Task: estimate the r2SCAN-D4//ωB97X-D3(BJ) result for dissociative electron attachment to gas-phase HfCl(OH)3 yielding Hf(OH)3⁻ + Cl (remark: not checked against measurements).
Answer: 0 K thermochemical threshold energy 5.02 eV

Task: estimate the ωB97X-D3(BJ) result for the gas-phase oxidative addition PtCl2(CO) + Si2H6 → Pt(SiH3)2Cl2(CO) (remark: a species has a lower, rearranged form).
Answer: q(Pt) (Hirshfeld, product) 0.33 e

Task: estimate the RPBE at r2SCAN's lattice result for Nb substituting for Hf neighboring C substituting for O in baddeleyite-type HfO2 (charge state +2, 3-fold coordinated O site, C1 symmetry).
Answer: bond length r(C–O) in the defect centre 1.417 Å

Q: What does RPBE//r2SCAN+rVV10 give for the etch step CH3F(g) → CH3 (on 1 O) + F (on 1 Ir) (CH3F breaking its C-F bond) on bare IrO2(110) (1.20 nm² cell) (remark: not checked against measurements)?
A: The reactant adsorption energy before reaction (negative means binding) is -0.24 eV and the reaction energy referenced to the separated reactants is -1.49 eV.

Task: estimate the transition-state theory on rev-vdW-DF2//r2SCAN+rVV10 result for the reaction BuPO3H2 → O2P(OH)Bu* + H* (by O-H scission; BuPO3H2 = butylphosphonic acid) on Co (0001), bare (lateral cell area 1.47 nm², under 10 Pa of gas) (remark: this method missed its lab check on sticking probabilities; assumes that the H is carried off).
Answer: log10 of the net rate per site in s⁻¹ at 150 °C, ignoring competing reactions 4.3, log10 of the net rate per site in s⁻¹ at 250 °C, ignoring competing reactions 4.3, log10 of the net rate per site in s⁻¹ at 350 °C, ignoring competing reactions 4.3 and log10 of the net rate per site in s⁻¹ at 450 °C, ignoring competing reactions 4.2

Task: estimate the LDA result for an anatase TiO2 supercell of 8 formula units with 1 Y substituting for Ti and 1 F for O (relaxed to zero stress, lowest-energy configuration sampled) (remark: the same calculation in r2SCAN+rVV10 missed its lab check; these methods wrongly put other TiO2 phases below rutile).
Answer: E − E_rutile -58.0 meV per formula unit

Q: What does ωB97X-D3(BJ) give for gaseous GeHBr3 (name: tribromogermane)?
A: The zero-point vibrational energy is 0.307 eV, the lowest harmonic vibrational wavenumber is 92 1/cm and the maximum harmonic vibrational wavenumber is 2242 1/cm.

Q: What does HSE06 give for Mo at an interstitial site in ordered In0.125Al0.875N (Cm, monoclinic) (atomically ordered alloy) (remark: a lower state may be missing; less sure for a partly filled d or f shell; the host's gap may be too narrow; this method missed its lab check)?
A: The E(+4/+3) - E_VBM is 0.65 eV, the E_CBM - E(+4/+3) is 3.90 eV, the E(+3/+2) - E_VBM is 1.75 eV, the E_CBM - E(+3/+2) is 2.80 eV, the E(+2/+1) - E_VBM is 2.67 eV and the E_CBM - E(+2/+1) is 1.88 eV.

Q: What does HSE06 (relaxed in HSE06) give for oxygen vacancy in amorphous In–Ga–Zn–O (In:Ga:Zn = 5:1:3) (sample #1, 168 atoms) (remark: a learned potential made the glass; not checked against measurements; the RPA puts such levels lower in energy; corrected for the glass's own relaxation)?
A: The Ec − E(+2/0), lowest-energy site for each charge state is -0.39 eV.

Q: What does scalar-relativistic r2SCAN give for an isolated neutral Fe–Rb atom pair (lowest-energy state found, classical scattering from the repulsive branch, as a function of c.m. collision energy) (remark: not checked against measurements)?
A: The diffusion cross section at 100 eV is 3.79 Å², the diffusion cross section at 300 eV is 2.38 Å², the diffusion cross section at 1000 eV is 1.31 Å² and the diffusion cross section at 3000 eV is 0.663 Å².

Task: estimate the RPBE//rev-vdW-DF2 result for the dissociation step *CH3NH2 → *CH3 + *NH2 on the (321) facet of Mo (remark: not checked against measurements).
Answer: reaction energy with each species adsorbed separately -1.66 eV

Task: estimate the r2SCAN result for interstitial H in amorphous In-Zn-O with an In/Zn atomic ratio of 1/5 (hydroxyl O bridging two Zn at 2.04 and 2.14 Å and one In at 2.14 Å, 1.58 Å between H and the next-closest O, defect in the -1 state) (remark: a learned potential made the glass; this method's wavenumbers just missed their lab check).
Answer: harmonic O–H bond-stretching wavenumber 2686 1/cm, bond length d(O-H) 1.017 Å and q_Bader(H) 0.61 e